Computed values

interstitial C at the Σ3 (112)[1-10] symmetric tilt grain boundary in CsCl-type RuAl (one solute atom per 0.87 nm²) was studied in PBEsol (remark: not checked against measurements), where its change in ideal work of separation per segregant atom, Rice-Wang thermodynamic model, segregant at its most favourable site on either fracture surface (negative if embrittling) equals -0.32 eV. O at the Rh(111)/TaN(0001) coincidence interface with N-terminated WC-type TaN (one solute atom per 1.00 nm², with TaN strained 1.5% and 1.5% to fit a 16:13 surface-cell match at 13.9° rotation) was studied in PBEsol (remark: the same calculation in r2SCAN missed its lab check; an idealized interface, with no sites tried inside the TaN; the fracture surfaces are metastable), where its solute-induced change in the work of separation per solute atom in the Rice-Wang model, solute on the TaN side after fracture (negative = embrittling) equals -3.38 eV. Within r2SCAN, interstitial C at the metastable form of the coincidence interface of C54 TiSi2(001) with N-terminated TiN(111) (one solute atom per 1.38 nm², matched at 7:19 surface cells, rotated by 4.2°, TiN strained by -3.1% and -3.6%, with a the shortest axis and c the longest) (remark: this method missed its lab check; an idealized interface, with no sites tried inside the TiN; the clean interface may be only metastable; the fracture surfaces are metastable; the host has moments that may be an artifact; the conductor would break within itself first) is found to have a solute-induced change in the work of separation per solute atom in the Rice-Wang model, solute on the TiSi2 side after fracture (negative = embrittling) of 0.09 eV and a ΔW_sep (solute on the TiSi2 fracture surface) of 0.01 J m-2. Within RPBE, W at the Ru(0001)/Si-terminated 3C-SiC(111) coincidence interface (one solute atom per 0.76 nm², with SiC strained 1.4% and 1.4% to fit a 4:3 surface-cell match at 30° rotation) (remark: the same calculation in r2SCAN missed its lab check; an idealized interface, with no sites tried inside the SiC; includes a transfer of charge that parted faces wouldn't have) is found to have a solute-induced change in the work of separation per solute atom in the Rice-Wang model, solute on the SiC side after fracture (negative = embrittling) of 2.66 eV. Pd at the Σ9 (114)[1-10] symmetric tilt grain boundary in bcc Mo (one solute atom per 0.84 nm²) was studied in PBEsol (remark: only its sign in r2SCAN was checked against measurements), where its Rice-Wang change in work of separation per solute atom, solute left in its as-cleaved position (negative if embrittling) equals -0.75 eV. Within RPBE, S solute at the Σ3 (112)[1-10] STGB in fcc Ir (solute coverage of one atom per 0.72 nm²) (remark: only its sign in r2SCAN was checked against measurements) is found to have a Rice-Wang change in work of separation per solute atom, solute left in its as-cleaved position (negative if embrittling) of -2.35 eV. Cl at the coincidence interface of Mo(110) with β-Si3N4(0001) (one solute atom per 1.05 nm², matched at 15:2 surface cells, rotated by 19.5°, Si3N4 strained by 3.6% and 1.5%) was studied in RPBE (remark: the same calculation in r2SCAN missed its lab check; an idealized interface, with no sites tried inside the Si3N4; the fracture surfaces are metastable), where its Rice-Wang change in cleavage work per impurity atom (negative when embrittling), impurity left on the Mo side of the cleaved interface equals -2.84 eV. Within PBEsol, B substituting for Si at the coincidence interface of Si-terminated NiSi2(111) with Ti-terminated TiN(111) (one solute atom per 0.88 nm², matched at 7:12 surface cells, rotated by 10.9°, TiN strained by -2.8% and -2.8%) (remark: the same calculation in r2SCAN missed its lab check; an idealized interface, with no sites tried inside the TiN; the conductor would break within itself first) is found to have a solute-induced change in the work of separation per solute atom in the Rice-Wang model, solute on the NiSi2 side after fracture (negative = embrittling) of 0.54 eV. interstitial N at the (111) twin boundary in MnP-type NiSi (one solute atom per 1.14 nm²) was studied in PBEsol (remark: not checked against measurements; the cut leaves faces that lie above the crystal's plain ones), where its Rice-Wang change in work of separation per solute atom, solute left in its as-cleaved position (negative if embrittling) equals 0.05 eV. Within PBEsol, hydrogen interstitial at the coincident-site interface joining the tetragonal polymorph of MoSi2(110) to the Ti-terminated TiN(111) face (one solute atom per 0.71 nm², with TiN strained 0.9% and 0.6% to fit a 4:9 surface-cell match at 0.1° rotation) (remark: the same calculation in r2SCAN missed its lab check; an idealized interface, with no sites tried inside the TiN; the conductor would break within itself first) is found to have a solute-induced change in the work of separation per solute atom in the Rice-Wang model, solute on the MoSi2 side after fracture (negative = embrittling) of -0.12 eV. interstitial H atom at the (131) twin interface of TiSi2 (C54) (solute coverage of one atom per 0.73 nm², a < b < c setting) was studied in r2SCAN (remark: not checked against measurements), where its change in ideal work of separation per segregant atom, Rice-Wang thermodynamic model, segregant at its most favourable site on either fracture surface (negative if embrittling) equals -0.50 eV, its segregation-induced change in ideal work of fracture per unit area, solute at its most stable site on either fracture surface equals -0.11 J m-2 and its surface segregation energy from an interstitial site in bulk TiSi2, solute at its most stable site on either fracture surface (negative if bound) equals -0.77 eV. Within r2SCAN, Pd at the Σ13 (320)[001] symmetric tilt grain boundary in fcc Cu (solute coverage of one atom per 0.69 nm²) (remark: only its sign was checked against measurements) is found to have a Rice-Wang change in work of separation per solute atom, solute left in its as-cleaved position (negative if embrittling) of 0.31 eV and a ΔW_sep (solute at its as-cleaved surface site) of 0.07 J m-2. Al substituting for Co at the Σ11 (113)[1-10] symmetric tilt grain boundary in fluorite CoSi2 (one solute atom per 0.94 nm²) was studied in PBEsol (remark: not checked against measurements; the fracture surfaces are metastable), where its Rice-Wang change in work of separation per solute atom, solute left in its as-cleaved position (negative if embrittling) equals -1.25 eV. B at the coincidence interface of Ru(0001) with N-terminated WC-type TaN(0001) (one solute atom per 1.01 nm², matched at 16:13 surface cells, rotated by 13.9°, TaN strained by 2.2% and 2.2%) was studied in RPBE (remark: the same calculation in r2SCAN missed its lab check; an idealized interface, with no sites tried inside the TaN; the fracture surfaces are metastable), where its Rice-Wang change in cleavage work per impurity atom (negative when embrittling), impurity left on the Ru side of the cleaved interface equals -0.30 eV. Within PBEsol, Mg at the Σ5 (001) twist boundary in face-centred cubic Rh (solute coverage of one atom per 0.72 nm²) (remark: only its sign in r2SCAN was checked against measurements) is found to have a change in ideal work of separation per segregant atom, Rice-Wang thermodynamic model, segregant at its most favourable site on either fracture surface (negative if embrittling) of -0.48 eV. Within PBEsol, interstitial N at the Σ9 (221)[1-10] symmetric tilt grain boundary in CsCl-type NiAl (solute coverage of one atom per 0.74 nm²) (remark: not checked against measurements; the cut leaves faces that lie above the crystal's plain ones) is found to have a change in ideal work of separation per segregant atom, Rice-Wang thermodynamic model, segregant at its most favourable site on either fracture surface (negative if embrittling) of -0.73 eV.